DFT results

## Fr2Pd3Te4 (Fmmm), (110) surface, 11.9 Å film
r²SCAN results
electron affinity (EA): 3.22 eV

## MgZn2S3 (I-4m2), (100) surface, 7.7 Å film
r2SCAN+D4 results
electron affinity (EA): 3.23 eV

## Bi₂OSr₄ (100) surface (I4mm, #107), 5.0-Å-thick slab
LDA results
electron affinity (EA): 1.12 eV

## wurtzite BP (101̄0) surface (P6₃mc, #186), 11.0-Å-thick slab
r²SCAN results
electron affinity (EA): 4.42 eV

## O₄SiSr₂ (010) surface (Fddd, #70), 7.6-Å-thick slab
HSE06 results
electron affinity (EA): 2.33 eV

## Ba₄ClSbTe₂ (100) surface (I4/mmm, #139), 6.9-Å-thick slab
r²SCAN results
electron affinity (EA): 2.16 eV

## BaSe₄TiZn (100) surface (P4/nbm, #125), 16.3-Å-thick slab
BEEF-vdW results
electron affinity (EA): 4.42 eV

## InAsO4 (I41/amd), (100) surface, 10.3 Å film
PBEsol results
electron affinity (EA): 6.10 eV

## Ca4BiTe2Br (I4/mmm), (100) surface, 6.3 Å film
rev-vdW-DF2 results
electron affinity (EA): 2.91 eV

## AgInS₂ (100) surface (Pmn2₁, #31), 4.1-Å-thick slab
r2SCAN+D4 results
electron affinity (EA): 3.80 eV

## Al₃GaP₂Sb₂ (010) surface (Cm, #8), 8.2-Å-thick slab
PBEsol results
electron affinity (EA): 4.28 eV

## SnS (P4/nmm), (001) surface, 11.8 Å film
r²SCAN results
electron affinity (EA): 3.41 eV
experimental value: SnS (Pnma): electron affinity 3.65 eV (single crystal, 300 K, XPS and IPES)

## BiSb₃Se₄Te₂ (Cm, #8), 2D sheet, 3-layer slab
PBEsol+D3(BJ) results
remark: doubtful
electron affinity (EA): 4.99 eV

## S₂Sb₆Se₂Te₅ (C2/m, #12), 2D sheet, 1-layer-thick film
GAM results
electron affinity (EA): 4.21 eV

## Na2CN2 (C2/m), (010) surface, 9.9 Å film
r2SCAN+rVV10 results
electron affinity (EA): 1.27 eV

## Al₂Ga₃P₂Sb₃ (010) surface (Cm, #8), 4.1-Å-thick slab
PBEsol+D3(BJ) results
electron affinity (EA): 3.58 eV